DFT results

half-Heusler TiPtGe was studied in TPSS, where its volume equals 18 Å³ per atom.
SrCaI4 [P2/m] (+1% biaxial strain in the (100) plane) was studied in rev-vdW-DF2 (remark: without LO-TO splitting), where its highest zone-center phonon equals 186 cm⁻¹.
TiNbVW [F-43m, #216] (at a pressure of 4.5 GPa) was studied in HSE06, where its density of states within about 0.2 eV of the Fermi level equals 1.260 states/eV per atom and its mean Fermi velocity equals 4.740 10⁵ m/s.
Within HSE12s, cubic Heusler Mn<sub>3</sub>Ga (remark: not the ground state; doubtful) is found to have a lowest optical phonon at the zone centre (negative if imaginary) of 139.1 cm⁻¹.